Calculations on the reaction Al(C2H5)2* + TiF4* → Al(C2H5)2F* + TiF3* on Al-terminated γ-TiAl(110) with rev-vdW-DF2 (remark: a reactant or product has no intact minimum) yield a d$_{TS}$(Ti-F), breaking bond of 2.71 Å, a length of the forming Al-F bond in the transition state of 2.08 Å, a magnitude of the imaginary frequency at the transition state in the rigid-slab approximation of 115 1/cm and a transition-state net Bader charge of the adsorbate of -2.32 e.